With r²SCAN+rVV10, we obtain for the ligand transfer O* + MoF6 → O-MoF5* + F*, which hands F to a top Ti atom (originally bonded to 5 O) on bare anatase TiO2 (101) slab (1.55 nm² cell) a Bader charge of the reacting Ti atom in the activated complex of 2.33 e, a Bader charge of the reacting O atom in the activated complex of -1.08 e, a Bader charge of the reacting Mo atom in the activated complex of 3.23 e and a Bader charge of the reacting F atom in the activated complex of -0.64 e.